DFT results

Within r²SCAN+rVV10, antipolar orthorhombic (Pbca) Hf0.75Zr0.25O2 doped with 12.5 cat.% Ga, charge-compensated by oxygen vacancies on 3.12% of the O sites (zero external stress, random alloy modelled by one Hf21Zr7Ga4O62 SQS) is found to have an ECN(O) of 3.4 and an average bond length of O of 2.109 angstrom.
Hf0.5Zr0.5O2 (polar orthorhombic Pca2₁) doped with Sr on 3.12% of the cation sublattice and charge-balanced by vacancies on 1.56% of O sites (lattice-matched to the polar phase's (001) plane under +1% biaxial strain, own minimum-energy orientation, cation disorder from a single Zr16Hf15SrO63 SQS) was studied in r²SCAN+rVV10, where its ECN(O) equals 3.3 and its average bond length of O equals 2.140 angstrom.